T-phase (P4mm) PbZr0.5Ti0.5O3 (001) layer between two grounded Rh (001) contacts, 17 cation planes thick, ending in (Zr,Ti)O2, ordered alloy, fcc Rh strained to fit the film, abrupt single-domain model, at the interface that the polarization points away from by r2SCAN+rVV10 (remark: not checked against measurements; the electrode is strained by up to 6.0%) => areal density of contacts from the film's Ti to the electrode's Rh 12.6 per nm², shortest length of contacts from the film's Ti to the electrode's Rh 2.96 Å, mean length of contacts from the film's Ti to the electrode's Rh 3.00 Å